crystal	space group	method	density of states within about 0.2 eV of the Fermi energy [states/eV per atom]	average v_F [10⁵ m/s]
HfPtNiIn	F-43m	MS-PBEl	0.616	4.619